Simulation summary

Task: estimate the GGA-PBE result for KNbH3 (Pm-3m) (-1% biaxial strain in the (111) plane).
Answer: minimum optical phonon frequency ω_min at the Γ point (imaginary modes negative) 174.1 cm^-1